Relaxed structures from a DFT study of Re on Al's site in YAl3N4 (Cm)

They can include metastable forms and reference structures, such as a clean host or a free molecule. Learned potentials proposed many of the starting structures, and made any amorphous part.

A periodic cell (Al26N36ReY9, charge +4), relaxed in r2SCAN with forces of up to 0.41 eV/Å left:
72
Lattice="0 -9.8123 0 9.1326 0 5.0285 -8.6343 -4.9061 5.0669" pbc="T T T"
N 0.149 -4.908 1.318
N 0.186 -8.159 1.356
N 0.184 -1.657 1.355
Al 1.923 -8.185 1.94
Al 1.921 -1.629 1.941
Al 1.841 -4.907 2.085
Al -1.335 -8.044 2.369
Al -1.337 -4.907 2.417
Al -1.336 -1.769 2.37
N -1.196 -9.812 3.36
N 4.711 -4.908 3.424
N 4.684 -8.169 3.457
N -1.188 -6.525 3.455
N -1.189 -3.289 3.455
N 4.683 -1.645 3.455
N -4.746 -9.812 3.909
N 1.169 -11.368 3.957
N 1.162 -8.258 3.963
N -4.618 -6.513 3.966
N 1.31 -4.907 3.976
N -4.619 -3.299 3.966
Al 6.316 -8.174 4.449
Al -5.521 -4.907 4.445
Al 6.319 -4.907 4.439
Al 6.316 -1.638 4.45
Re 0.32 -9.817 4.462
Al 0.337 -6.43 4.543
Al 0.336 -3.386 4.543
Al -5.485 -11.549 4.575
Al -5.486 -8.075 4.576
Y -2.782 -9.813 5.038
Y 9.117 -9.814 5.035
Y -2.723 -6.501 5.05
Y 3.201 -8.158 5.052
Y 3.265 -4.905 5.065
Y -2.723 -3.313 5.05
Y 3.199 -1.651 5.054
N -0.242 -9.817 6.188
N 3.502 -9.811 6.316
N -2.642 -11.451 6.356
N -2.642 -8.176 6.356
N 3.375 -6.561 6.389
N -2.55 -4.907 6.435
N 3.374 -3.249 6.392
N 6.087 -8.156 6.503
N 0.099 -6.554 6.511
N -5.794 -4.906 6.516
N 6.035 -4.905 6.487
N 0.099 -3.259 6.51
N 6.085 -1.655 6.503
N -5.81 -11.456 6.551
N -5.809 -8.171 6.551
Al 5.204 -9.812 7.038
Al -0.979 -11.553 7.134
Al -0.982 -8.067 7.137
Al 5.075 -6.53 7.13
Al 5.074 -3.281 7.13
Al -0.862 -4.906 7.177
Al -4.063 -11.444 7.536
Al -4.064 -8.183 7.536
Al 1.905 -6.547 7.51
Al -4.021 -4.906 7.545
Al 1.903 -3.266 7.511
Al 2.656 -9.811 7.91
N 2.083 -11.466 8.517
N 2.084 -8.157 8.516
N 1.98 -4.906 8.48
N -1.431 -11.45 8.97
N -1.434 -8.173 8.973
N -1.438 -4.906 9.025
Y 0.511 -11.437 10.041
Y 0.512 -8.191 10.04

A periodic cell (Al26N36ReY9, charge +2), relaxed in r2SCAN with forces of up to 0.30 eV/Å left:
72
Lattice="0 -9.8123 0 9.1326 0 5.0285 -8.6343 -4.9061 5.0669" pbc="T T T"
Y -0.022 -9.823 0.034
N 0.189 -8.148 1.35
N 0.187 -1.682 1.348
N 0.13 -4.915 1.357
Al 1.904 -8.166 1.997
Al 1.9 -1.661 1.999
Al 1.84 -4.916 2.095
Al -1.323 -8.106 2.409
Al -1.384 -4.915 2.433
Al -1.324 -1.722 2.407
N -1.118 -9.821 3.307
N 4.692 -8.169 3.442
N 4.718 -4.916 3.432
N 4.689 -1.663 3.443
N -1.259 -6.524 3.461
N -1.261 -3.305 3.459
N -4.612 -9.819 3.958
N 1.124 -8.139 3.983
N -4.662 -6.541 3.96
N 1.282 -4.913 3.981
N -4.663 -3.285 3.96
N 1.122 -1.692 3.983
N 7.187 -0.009 3.968
Al -5.502 -11.453 4.483
Al -5.501 -8.187 4.485
Al 6.309 -8.185 4.48
Al 0.303 -6.451 4.529
Al -5.542 -4.914 4.457
Al 6.317 -4.915 4.463
Al 0.301 -3.378 4.527
Al 6.307 -1.646 4.479
Re 0.418 -9.821 4.574
Y -2.649 -9.822 4.993
Y 3.168 -8.182 5.018
Y 3.162 -1.642 5.018
Y -2.763 -13.099 5.072
Y -2.763 -6.546 5.072
Y 3.239 -4.916 5.053
N 3.435 -9.819 6.35
N -2.553 -11.428 6.379
N -2.552 -8.218 6.382
N 3.351 -6.577 6.373
N -2.57 -4.917 6.42
N 3.349 -3.25 6.371
N -5.802 -11.446 6.532
N 0.212 -9.827 6.526
N -5.805 -8.195 6.535
N 6.064 -8.177 6.517
N 0.093 -6.538 6.533
N 6 -4.913 6.484
N 0.092 -3.293 6.534
N 6.062 -1.65 6.516
N -5.81 -4.914 6.553
Al 5.109 -9.819 7.105
Al 5.056 -6.556 7.125
Al 5.053 -3.271 7.124
Al -0.898 -11.533 7.177
Al -0.898 -8.108 7.179
Al -0.879 -4.916 7.179
Al -4.031 -11.433 7.513
Al -4.033 -8.21 7.513
Al 1.888 -6.549 7.509
Al -4.032 -4.916 7.544
Al 1.886 -3.28 7.506
Al 2.041 -9.82 7.552
N 2.023 -11.449 8.481
N 2.027 -8.192 8.481
N 1.967 -4.914 8.494
N -1.429 -11.462 9.015
N -1.429 -8.179 9.017
Y 0.515 -11.436 10.076
Y 0.517 -8.205 10.073

A periodic cell (Al26N36ReY9, charge +2, atomic moments summing to 1.8 μB), relaxed in r2SCAN with forces of up to 0.25 eV/Å left:
72
Lattice="0 -9.8123 0 9.1326 0 5.0285 -8.6343 -4.9061 5.0669" pbc="T T T"
N 0.165 -8.169 1.343
N 0.164 -1.642 1.344
N 0.148 -4.907 1.352
Al 1.89 -8.171 1.999
Al 1.889 -1.64 2
Al 1.855 -4.907 2.085
Al -1.325 -8.114 2.421
Al -1.35 -4.906 2.439
Al -1.326 -1.694 2.422
N -1.138 -9.81 3.412
N 4.719 -8.168 3.416
N 4.719 -4.907 3.424
N 4.718 -1.646 3.416
N -1.216 -6.529 3.452
N -1.216 -3.281 3.451
N -4.65 -9.812 3.937
N 1.254 -8.155 3.938
N 1.255 -1.657 3.941
N -4.645 -6.539 3.961
N 1.303 -4.905 3.968
N -4.645 -3.274 3.961
Al -5.513 -11.457 4.479
Al -5.515 -8.169 4.48
Al 6.323 -8.182 4.459
Al 0.359 -6.473 4.502
Al -5.525 -4.907 4.457
Al 6.325 -4.907 4.454
Al 0.359 -3.34 4.502
Al 6.323 -1.631 4.458
Re 0.448 -9.812 4.584
Y -2.727 -9.814 5.02
Y 3.245 -8.152 5.024
Y 3.245 -1.657 5.027
Y -8.619 -11.437 5.058
Y -8.619 -8.188 5.06
Y -2.736 -6.535 5.053
Y 3.246 -4.91 5.052
Y -2.735 -3.282 5.052
N 3.366 -9.811 6.333
N -2.562 -11.429 6.375
N -2.563 -8.2 6.375
N 3.368 -6.554 6.382
N -2.553 -4.908 6.397
N 3.367 -3.26 6.382
N -5.807 -11.444 6.522
N 0.113 -9.815 6.526
N -5.809 -8.18 6.522
N 6.048 -8.181 6.512
N 0.101 -6.54 6.511
N -5.805 -4.906 6.525
N 6.028 -4.905 6.49
N 0.102 -3.276 6.511
N 6.046 -1.63 6.511
Al 5.069 -9.811 7.099
Al 5.068 -6.537 7.131
Al 5.067 -3.274 7.131
Al -0.902 -11.518 7.17
Al -0.904 -8.107 7.171
Al -0.865 -4.907 7.155
Al -4.036 -11.434 7.502
Al -4.038 -8.193 7.502
Al 1.89 -6.543 7.494
Al -4.023 -4.907 7.513
Al 1.889 -3.272 7.494
Al 2.003 -9.813 7.558
N 2.01 -11.449 8.477
N 2.009 -8.178 8.477
N 1.991 -4.907 8.471
N -1.424 -11.455 9.01
N -1.425 -8.17 9.012
N -1.428 -4.906 9.016
Y 0.499 -4.907 10.091

A periodic cell (Al26N36ReY9), relaxed in r2SCAN with forces of up to 0.16 eV/Å left:
72
Lattice="0 -9.8123 0 9.1326 0 5.0285 -8.6343 -4.9061 5.0669" pbc="T T T"
N 0.182 -8.143 1.262
N 0.139 -4.916 1.343
N 0.182 -1.688 1.259
Al 1.855 -8.159 2.031
Al 1.853 -1.669 2.028
Al 1.848 -4.915 2.078
Al -1.257 -8.155 2.423
Al -1.374 -4.916 2.419
Al -1.255 -1.676 2.423
N -1.071 -9.822 3.292
N 4.693 -8.173 3.427
N -1.251 -6.525 3.428
N 4.707 -4.914 3.424
N -1.252 -3.308 3.428
N 4.693 -1.651 3.427
N 1.207 -8.061 3.876
N 1.2 -1.769 3.874
N -4.547 -9.821 3.992
N -4.638 -6.541 3.955
N 1.291 -4.914 3.951
N -4.64 -3.287 3.955
Al 0.351 -6.491 4.449
Al -5.471 -11.449 4.501
Al -5.469 -8.192 4.501
Al 6.299 -8.188 4.48
Al -5.527 -4.915 4.469
Al 6.303 -4.915 4.455
Al 0.349 -3.342 4.451
Al 6.297 -1.639 4.483
Re 0.576 -9.822 4.781
Y 3.135 -11.421 5.001
Y -2.532 -9.814 4.974
Y 3.14 -8.228 5.002
Y -2.73 -6.55 5.045
Y 3.22 -4.916 5.043
Y -2.733 -3.282 5.048
N -2.562 -11.432 6.376
N 3.466 -9.824 6.401
N -2.565 -8.206 6.382
N 3.358 -6.583 6.359
N -2.571 -4.915 6.397
N 3.357 -3.251 6.358
N -5.8 -11.445 6.521
N -5.801 -8.197 6.522
N 6.078 -8.178 6.503
N 0.096 -6.547 6.525
N -5.82 -4.914 6.53
N 6.004 -4.916 6.47
N 0.095 -3.283 6.526
N 6.077 -1.653 6.506
N 0.153 -9.82 6.66
Al 5.145 -9.821 7.119
Al 5.064 -6.571 7.107
Al 5.064 -3.26 7.106
Al -0.911 -11.533 7.181
Al -0.912 -8.106 7.183
Al -0.876 -4.915 7.156
Al -4.044 -11.439 7.499
Al -4.047 -8.201 7.5
Al 1.908 -6.558 7.497
Al -4.05 -4.912 7.518
Al 1.905 -3.274 7.496
Al 2.064 -9.82 7.562
N 2.059 -11.454 8.492
N 2.061 -8.188 8.496
N 1.997 -4.915 8.47
N -1.444 -11.463 9.016
N -1.448 -8.175 9.018
N -1.452 -4.914 9.011
Y 0.514 -11.429 10.048
Y 0.511 -8.215 10.048
Y 0.485 -4.914 10.079

A periodic cell (Al26N36ReY9, charge -2), relaxed in r2SCAN with forces of up to 0.22 eV/Å left:
72
Lattice="0 -9.8123 0 9.1326 0 5.0285 -8.6343 -4.9061 5.0669" pbc="T T T"
Y -0.036 -9.811 0.091
N 0.12 -4.906 1.313
N 0.176 -8.116 1.359
N 0.179 -1.694 1.358
Al 1.87 -8.149 2.124
Al 1.82 -4.905 2.073
Al 1.87 -1.659 2.125
Al -3.705 -9.812 2.247
Al -1.42 -8.096 2.309
Al -1.418 -1.72 2.308
Al -1.356 -4.908 2.434
N -1.814 -9.815 2.842
N 4.693 -8.169 3.402
N -1.242 -6.548 3.429
N 4.725 -4.908 3.432
N -1.24 -3.269 3.426
N 4.692 -1.646 3.401
N 1.205 -4.902 3.935
N 7.19 -9.81 3.961
N 1.361 -8.082 3.988
N -4.643 -6.517 3.964
N -4.644 -3.289 3.962
N 1.361 -1.724 3.992
N -4.437 -9.811 4.171
Al 6.301 -8.138 4.44
Al 6.3 -1.671 4.439
Al -5.435 -11.395 4.491
Al -5.434 -8.226 4.493
Al 0.365 -6.546 4.468
Al -5.551 -4.904 4.501
Al 6.324 -4.905 4.467
Al 0.365 -3.262 4.47
Re 0.892 -9.808 4.933
Y -2.271 -9.812 5.017
Y 3.158 -4.907 4.975
Y -2.724 -3.272 5.047
Y -2.724 -6.54 5.05
Y 3.329 -11.374 5.176
Y 3.329 -8.253 5.177
N -2.584 -11.451 6.384
N -2.584 -8.177 6.386
N 5.999 -7.988 6.36
N 3.314 -6.479 6.39
N -2.573 -4.905 6.406
N 3.315 -3.336 6.389
N 6 -1.823 6.359
N -5.831 -11.437 6.548
N -5.83 -8.187 6.547
N 0.088 -6.54 6.543
N -5.838 -4.905 6.541
N 6.019 -4.907 6.496
N 0.088 -3.27 6.544
N 3.713 -9.816 6.608
N 0.007 -9.811 6.759
Al 5.029 -6.493 7.097
Al 5.031 -3.319 7.095
Al -0.915 -11.479 7.18
Al -0.914 -8.143 7.181
Al -0.875 -4.905 7.168
Al 2.003 -9.813 7.402
Al -4.066 -11.432 7.488
Al -4.066 -8.197 7.487
Al 1.88 -6.545 7.527
Al -4.068 -4.908 7.52
Al 1.88 -3.271 7.524
N 2.09 -11.438 8.478
N 2.092 -8.19 8.482
N 1.944 -4.907 8.543
N -1.415 -11.442 9.009
N -1.417 -8.178 9.01
Y 0.557 -11.437 10.033
Y 0.555 -8.186 10.033

A periodic cell (Al26N36ReY9, charge -2, atomic moments summing to 1.6 μB), relaxed in r2SCAN with forces of up to 0.31 eV/Å left:
72
Lattice="0 -9.8123 0 9.1326 0 5.0285 -8.6343 -4.9061 5.0669" pbc="T T T"
Y -0.053 -9.809 0.108
N 0.171 -8.096 1.344
N 0.122 -4.898 1.308
N 0.173 -1.688 1.376
Al 1.893 -8.124 2.054
Al 1.82 -4.9 2.073
Al 1.862 -1.661 2.136
Al -3.722 -9.818 2.241
Al -1.423 -8.086 2.312
Al -1.423 -1.712 2.327
Al -1.348 -4.896 2.44
N -1.818 -9.802 2.84
N 4.69 -8.175 3.394
N -1.243 -6.533 3.429
N 4.724 -4.917 3.437
N -1.244 -3.26 3.444
N 4.687 -1.654 3.402
N 1.416 -7.974 3.904
N 1.215 -4.896 3.936
N 7.205 -6.557 3.966
N -4.636 -6.521 3.972
N -4.647 -3.293 3.96
N 1.346 -1.745 4.021
N 7.184 -0.011 3.969
N -4.437 -9.804 4.155
Al 6.292 -8.155 4.443
Al 6.297 -1.681 4.442
Al -5.431 -11.393 4.475
Al -5.437 -8.224 4.493
Al 0.361 -6.516 4.48
Al -5.549 -4.911 4.502
Al 6.322 -4.915 4.474
Al 0.369 -3.271 4.495
Re 0.876 -9.629 4.798
Y -2.265 -9.824 5.012
Y 3.152 -4.915 4.977
Y -2.723 -6.573 5.061
Y -2.741 -3.286 5.054
Y 3.308 -11.386 5.16
Y 3.36 -8.245 5.205
N -2.567 -11.465 6.384
N -2.56 -8.204 6.4
N 5.973 -8.001 6.365
N 3.319 -6.472 6.401
N -2.574 -4.929 6.403
N 3.317 -3.337 6.381
N 5.995 -1.823 6.364
N -5.81 -11.418 6.517
N -5.82 -8.186 6.549
N 0.087 -6.542 6.549
N -5.838 -4.904 6.535
N 6.026 -4.906 6.504
N 3.677 -9.843 6.601
N 0.083 -3.3 6.555
N 0.026 -9.881 6.812
Al 5.034 -6.486 7.108
Al 5.029 -3.321 7.096
Al -0.899 -11.505 7.201
Al -0.874 -8.188 7.184
Al -0.881 -4.922 7.177
Al 1.968 -9.798 7.422
Al -4.052 -11.433 7.482
Al -4.052 -8.21 7.488
Al 1.872 -6.535 7.519
Al -4.069 -4.912 7.513
Al 1.88 -3.285 7.521
N 2.09 -11.444 8.466
N 2.082 -8.182 8.482
N 1.94 -4.91 8.556
N -1.415 -8.189 9.023
Y 0.552 -11.421 10.02
Y 0.553 -8.171 10.047

A periodic cell (Al26N36ReY9, charge -4, atomic moments summing to 1.5 μB), relaxed in r2SCAN with forces of up to 0.35 eV/Å left:
72
Lattice="0 -9.8123 0 9.1326 0 5.0285 -8.6343 -4.9061 5.0669" pbc="T T T"
Y -0.042 -9.811 0.045
N 0.161 -8.104 1.289
N 0.117 -4.907 1.274
N 0.166 -1.706 1.289
Al 1.863 -8.135 2.073
Al 1.811 -4.905 2.051
Al 1.866 -1.676 2.075
Al -3.713 -9.812 2.249
Al -1.406 -8.1 2.296
Al -1.404 -1.713 2.295
Al -1.341 -4.906 2.421
N -1.797 -9.813 2.837
N 4.665 -8.18 3.396
N -1.237 -6.544 3.399
N 4.69 -4.908 3.431
N -1.235 -3.268 3.399
N 4.665 -1.633 3.394
N 1.419 -8.021 3.866
N 1.183 -4.903 3.914
N 1.425 -1.79 3.869
N 7.156 -9.812 3.971
N 7.152 -6.567 3.973
N -4.612 -6.52 3.954
N -4.612 -3.292 3.954
N 7.15 -3.244 3.973
N -4.407 -9.813 4.146
Al 0.384 -6.602 4.439
Al 0.387 -3.206 4.442
Al -5.413 -11.387 4.477
Al -5.413 -8.239 4.479
Al 6.254 -8.152 4.46
Al -5.525 -4.905 4.486
Al 6.296 -4.906 4.46
Al 6.254 -1.66 4.459
Y -2.196 -9.814 5.039
Y -2.697 -6.555 5.041
Y 3.114 -4.909 4.962
Y -2.697 -3.259 5.039
Re 0.754 -9.812 5.053
Y 3.257 -11.373 5.158
Y 3.251 -8.256 5.157
N -2.608 -11.458 6.398
N -2.608 -8.172 6.399
N 5.998 -7.998 6.376
N 3.317 -6.478 6.377
N -2.587 -4.907 6.39
N 3.318 -3.341 6.377
N 5.999 -1.815 6.376
N -5.823 -11.424 6.501
N -5.82 -8.201 6.498
N -5.836 -4.906 6.487
N 6.018 -4.907 6.492
N 3.707 -9.813 6.59
N 0.073 -6.513 6.586
N 0.074 -3.299 6.587
N -0.074 -9.811 7.064
Al 5.032 -6.5 7.084
Al 5.033 -3.314 7.083
Al -0.923 -11.473 7.192
Al -0.924 -8.151 7.193
Al -0.894 -4.906 7.177
Al 1.953 -9.813 7.368
Al -4.089 -11.437 7.481
Al -4.088 -8.191 7.481
Al 1.879 -6.548 7.511
Al -4.091 -4.907 7.499
Al 1.88 -3.268 7.509
N 2.12 -11.456 8.48
N 2.12 -8.172 8.483
N 1.974 -4.907 8.531
Y 0.529 -11.419 9.964
Y 0.527 -8.205 9.966

A periodic cell (Al26N36ReY9, charge -3, atomic moments summing to 0.7 μB), relaxed in r2SCAN with forces of up to 0.45 eV/Å left:
72
Lattice="0 -9.8123 0 9.1326 0 5.0285 -8.6343 -4.9061 5.0669" pbc="T T T"
Y -0.039 -9.81 0.085
N 0.171 -8.106 1.342
N 0.12 -4.905 1.299
N 0.175 -1.702 1.341
Al 1.868 -8.132 2.117
Al 1.815 -4.904 2.072
Al 1.869 -1.676 2.12
Al -3.711 -9.812 2.26
Al -1.42 -8.091 2.307
Al -1.418 -1.724 2.306
Al -1.351 -4.907 2.431
N -1.804 -9.814 2.825
N 4.685 -8.171 3.401
N -1.244 -6.543 3.422
N 4.714 -4.908 3.44
N -1.243 -3.272 3.421
N 4.683 -1.645 3.4
N 1.184 -4.903 3.931
N 7.178 -9.812 3.974
N 1.392 -8.034 3.953
N -4.632 -6.519 3.969
N -4.631 -3.291 3.97
N 1.396 -1.776 3.956
N -4.403 -9.812 4.165
Al -5.42 -11.383 4.483
Al -5.421 -8.241 4.484
Al 6.285 -8.14 4.452
Al 0.371 -6.563 4.461
Al -5.542 -4.904 4.506
Al 6.316 -4.905 4.473
Al 0.372 -3.243 4.465
Al 6.283 -1.67 4.452
Re 0.88 -9.809 4.904
Y -2.171 -9.812 5.024
Y 3.131 -4.906 4.971
Y -2.711 -13.072 5.053
Y -2.712 -6.553 5.054
Y 3.311 -11.375 5.181
Y 3.309 -8.249 5.18
N -2.583 -11.443 6.394
N -2.583 -8.183 6.394
N 5.993 -7.988 6.37
N 3.318 -6.47 6.393
N -2.577 -4.906 6.405
N 3.319 -3.343 6.394
N 5.994 -1.825 6.37
N -5.826 -11.429 6.533
N -5.825 -8.193 6.531
N -5.841 -4.905 6.531
N 6.02 -4.907 6.5
N 3.706 -9.812 6.609
N 0.085 -6.527 6.564
N 0.086 -3.286 6.566
N -0.023 -9.81 6.872
Al 5.031 -6.49 7.101
Al 5.032 -3.322 7.101
Al -0.903 -11.467 7.187
Al -0.906 -8.154 7.191
Al -0.881 -4.906 7.179
Al 1.957 -9.814 7.362
Al -4.067 -11.429 7.484
Al -4.068 -8.2 7.484
Al 1.881 -6.544 7.527
Al -4.076 -4.908 7.519
Al 1.88 -3.272 7.525
N 2.105 -11.443 8.477
N 2.104 -8.187 8.479
N 1.953 -4.908 8.551
N -1.438 -11.453 9.026
N -1.441 -8.166 9.027
Y 0.552 -11.431 10.007
Y 0.55 -8.19 10.008

A periodic cell (Al26N36ReY9, charge -3, atomic moments summing to 2.4 μB), relaxed in r2SCAN with forces of up to 0.29 eV/Å left:
72
Lattice="0 -9.8123 0 9.1326 0 5.0285 -8.6343 -4.9061 5.0669" pbc="T T T"
Y -0.042 -9.811 0.046
N 0.158 -8.112 1.303
N 0.12 -4.906 1.279
N 0.162 -1.699 1.299
Al 1.861 -8.142 2.081
Al 1.815 -4.904 2.055
Al 1.865 -1.665 2.076
Al -3.735 -9.812 2.217
Al -1.416 -8.104 2.297
Al -1.415 -1.712 2.294
Al -1.343 -4.907 2.421
N -1.814 -9.814 2.825
N 4.665 -8.177 3.399
N -1.239 -6.546 3.399
N 4.691 -4.906 3.436
N -1.237 -3.268 3.397
N 4.666 -1.634 3.396
N 1.411 -8.043 3.884
N 1.188 -4.899 3.913
N 1.415 -1.76 3.877
N 7.163 -9.812 3.962
N 7.166 -6.559 3.951
N -4.61 -6.521 3.957
N -4.608 -3.29 3.958
N 7.163 -3.249 3.954
N -4.458 -9.813 4.118
Al 6.264 -8.149 4.444
Al 0.385 -6.594 4.432
Al 0.385 -3.207 4.435
Al 6.263 -1.66 4.445
Al -5.419 -11.407 4.504
Al -5.419 -8.219 4.503
Al -5.519 -4.905 4.494
Al 6.301 -4.905 4.456
Y -2.689 -13.069 5.044
Y -2.3 -9.812 4.996
Y -2.692 -6.554 5.045
Y 3.116 -4.91 4.966
Y 3.254 -11.386 5.138
Re 0.676 -9.838 5.08
Y 3.247 -8.248 5.133
N -2.596 -11.439 6.398
N -2.595 -8.186 6.399
N 5.978 -8.009 6.363
N 3.317 -6.493 6.374
N -2.578 -4.905 6.392
N 3.318 -3.33 6.376
N 5.977 -1.805 6.363
N -5.821 -11.429 6.51
N -5.818 -8.194 6.505
N -5.833 -4.904 6.493
N 6.016 -4.908 6.486
N 3.654 -9.815 6.56
N 0.089 -6.52 6.573
N 0.089 -3.295 6.576
N 0.035 -9.803 7.034
Al 5.034 -6.501 7.087
Al 5.035 -3.315 7.088
Al -0.899 -11.469 7.166
Al -0.904 -8.149 7.174
Al -0.882 -4.906 7.171
Al -4.081 -11.432 7.485
Al 2.03 -9.818 7.488
Al -4.08 -8.193 7.484
Al 1.884 -6.538 7.519
Al -4.082 -4.906 7.496
Al 1.882 -3.28 7.517
N 2.12 -11.464 8.496
N 2.121 -8.169 8.495
N 1.98 -4.909 8.534
Y 0.522 -11.429 9.986
Y 0.521 -8.196 9.985

A periodic cell (Al26N36ReY9, charge -1, atomic moments summing to 0.9 μB), relaxed in r2SCAN with forces of up to 0.35 eV/Å left:
72
Lattice="0 -9.8123 0 9.1326 0 5.0285 -8.6343 -4.9061 5.0669" pbc="T T T"
Y -0.05 -9.815 0.099
N 0.127 -4.911 1.32
N 0.172 -8.132 1.382
N 0.169 -1.698 1.359
Al 1.872 -8.156 2.114
Al 1.829 -4.906 2.074
Al 1.878 -1.655 2.071
Al -3.719 -9.815 2.223
Al -1.427 -8.104 2.324
Al -1.428 -1.719 2.315
Al -1.35 -4.913 2.441
N -1.831 -9.819 2.851
N 4.698 -8.159 3.392
N -1.237 -6.553 3.441
N 4.731 -4.9 3.431
N -1.235 -3.272 3.434
N 4.684 -1.638 3.398
N 1.234 -4.907 3.939
N 1.356 -8.099 4.01
N -4.646 -6.518 3.961
N -4.644 -3.29 3.965
N 1.333 -1.712 3.956
N -4.483 -9.814 4.151
Al 6.305 -8.141 4.432
Al 6.297 -1.663 4.432
Al -5.444 -11.415 4.509
Al -5.442 -8.211 4.501
Al 0.372 -6.538 4.478
Al -5.552 -4.904 4.494
Al 6.328 -4.902 4.467
Al 0.36 -3.299 4.48
Re 0.852 -9.885 4.906
Y -2.734 -13.069 5.049
Y -2.364 -9.803 4.991
Y -2.738 -6.533 5.049
Y 3.174 -4.91 4.985
Y 3.331 -11.379 5.186
Y 3.342 -8.237 5.157
N -2.556 -11.43 6.384
N -2.566 -8.172 6.381
N 5.992 -7.999 6.355
N 3.319 -6.49 6.383
N -2.567 -4.895 6.397
N 3.315 -3.33 6.389
N 5.982 -1.816 6.353
N -5.82 -8.185 6.544
N 0.089 -6.533 6.537
N -5.832 -4.906 6.538
N 6.026 -4.907 6.498
N 0.093 -3.263 6.53
N -5.821 -11.44 6.554
N 3.679 -9.802 6.589
N 0.082 -9.786 6.738
Al 5.034 -6.495 7.098
Al 5.033 -3.322 7.1
Al -0.896 -11.483 7.189
Al -0.905 -8.115 7.186
Al -0.874 -4.901 7.165
Al -4.048 -11.419 7.486
Al 2.059 -9.823 7.499
Al -4.052 -8.191 7.487
Al 1.883 -6.531 7.52
Al -4.058 -4.902 7.509
Al 1.878 -3.279 7.521
N 2.078 -11.45 8.495
N 2.084 -8.179 8.484
N 1.938 -4.905 8.544
N -1.443 -14.714 9.021
N -1.404 -11.439 9.013
N -1.414 -8.174 9.011
Y 0.547 -8.19 10.044
Y 0.55 -11.454 10.064

A periodic cell (Al26N36ReY9, charge -1, atomic moments summing to 2.5 μB), relaxed in r2SCAN with forces of up to 0.20 eV/Å left:
72
Lattice="0 -9.8123 0 9.1326 0 5.0285 -8.6343 -4.9061 5.0669" pbc="T T T"
Y -0.045 -9.808 0.098
N 0.127 -4.906 1.322
N 0.171 -8.123 1.38
N 0.173 -1.684 1.378
Al 1.885 -8.139 2.093
Al 1.828 -4.905 2.08
Al 1.884 -1.67 2.095
Al -3.746 -9.812 2.208
Al -1.436 -8.095 2.319
Al -1.435 -1.719 2.318
Al -1.357 -4.907 2.442
N -1.833 -9.813 2.836
N 4.69 -8.165 3.4
N -1.245 -6.543 3.434
N 4.726 -4.906 3.437
N -1.243 -3.27 3.433
N 4.689 -1.648 3.399
N 1.219 -4.904 3.938
N 7.189 -9.811 3.963
N 1.353 -8.046 3.971
N -4.635 -6.52 3.972
N -4.635 -3.289 3.971
N 1.353 -1.762 3.973
N -4.499 -9.811 4.125
Al 6.302 -8.14 4.431
Al 6.303 -1.672 4.429
Al -5.441 -11.419 4.516
Al -5.441 -8.205 4.517
Al 0.364 -6.52 4.48
Al -5.54 -4.905 4.505
Al 6.327 -4.905 4.466
Al 0.365 -3.29 4.48
Re 0.771 -9.809 4.758
Y -2.383 -9.811 4.979
Y 3.16 -4.91 4.985
Y -2.719 -13.08 5.06
Y -2.719 -6.546 5.062
Y 3.32 -11.393 5.156
Y 3.32 -8.232 5.154
N -2.543 -11.428 6.389
N -2.542 -8.198 6.391
N 5.968 -8.007 6.354
N 3.315 -6.491 6.394
N -2.564 -4.906 6.408
N 3.315 -3.325 6.393
N 5.968 -1.806 6.352
N -5.81 -11.435 6.542
N -5.811 -8.187 6.542
N 0.102 -6.531 6.541
N -5.833 -4.905 6.544
N 6.022 -4.906 6.495
N 0.101 -3.281 6.542
N 3.621 -9.813 6.57
N 0.15 -9.812 6.746
Al 5.033 -6.491 7.105
Al 5.033 -3.321 7.104
Al -0.858 -11.469 7.17
Al -0.858 -8.155 7.17
Al -0.868 -4.906 7.175
Al -4.037 -11.422 7.489
Al -4.038 -8.203 7.489
Al 1.879 -6.526 7.533
Al -4.058 -4.907 7.515
Al 1.879 -3.288 7.532
Al 2.051 -9.814 7.559
N 2.084 -11.457 8.507
N 2.084 -8.171 8.508
N 1.951 -4.907 8.557
N -1.41 -11.442 9.004
N -1.41 -8.181 9.005
Y 0.539 -11.447 10.058
Y 0.539 -8.177 10.06

A periodic cell (Al26N36ReY9, charge +1, atomic moments summing to 0.9 μB), relaxed in r2SCAN with forces of up to 0.17 eV/Å left:
72
Lattice="0 -9.8123 0 9.1326 0 5.0285 -8.6343 -4.9061 5.0669" pbc="T T T"
Y -0.006 -0.009 0.004
N 0.186 -8.145 1.299
N 0.142 -4.915 1.349
N 0.185 -1.682 1.301
Al 1.877 -8.165 2.019
Al 1.875 -1.663 2.02
Al 1.853 -4.915 2.082
Al -1.285 -8.132 2.413
Al -1.373 -4.914 2.423
Al -1.286 -1.693 2.415
N -1.089 -9.818 3.306
N 4.704 -8.172 3.427
N -1.248 -6.524 3.44
N 4.721 -4.915 3.425
N -1.247 -3.304 3.439
N 4.704 -1.658 3.427
N 1.189 -8.088 3.923
N 1.187 -1.74 3.928
N -4.589 -9.819 3.968
N -4.643 -6.542 3.955
N 1.297 -4.913 3.96
N -4.644 -3.287 3.955
Al -5.484 -11.456 4.492
Al -5.485 -8.185 4.492
Al 6.312 -8.189 4.475
Al 0.339 -6.472 4.482
Al -5.528 -4.915 4.46
Al 6.319 -4.915 4.455
Al 0.337 -3.358 4.483
Al 6.313 -1.64 4.474
Re 0.502 -9.82 4.654
Y 3.17 -11.431 5.001
Y -2.609 -9.824 4.973
Y 3.17 -8.21 4.999
Y 3.239 -4.918 5.046
Y -2.738 -6.548 5.053
Y -2.739 -3.281 5.052
N -2.549 -11.428 6.372
N 3.445 -9.821 6.372
N -2.55 -8.217 6.373
N 3.363 -6.584 6.358
N -2.565 -4.916 6.403
N 3.362 -3.248 6.358
N -5.798 -11.449 6.525
N -5.797 -8.192 6.526
N 6.075 -8.182 6.508
N 0.1 -6.546 6.522
N -5.811 -4.915 6.538
N 6.007 -4.914 6.474
N 0.099 -3.287 6.522
N 6.075 -1.647 6.507
N 0.179 -9.824 6.582
Al 5.123 -9.821 7.106
Al 5.067 -6.564 7.112
Al 5.066 -3.264 7.114
Al -0.896 -11.529 7.176
Al -0.897 -8.112 7.177
Al -0.87 -4.916 7.157
Al -4.031 -11.436 7.501
Al -4.032 -8.207 7.502
Al 1.904 -6.553 7.493
Al -4.037 -4.915 7.523
Al 1.903 -3.279 7.493
Al 2.054 -9.821 7.561
N 2.045 -11.456 8.482
N 2.046 -8.188 8.482
N 1.99 -4.916 8.474
N -1.431 -11.464 9.012
N -1.431 -8.177 9.013
N -1.439 -4.914 9.015
Y 0.518 -11.429 10.06
Y 0.518 -8.211 10.062
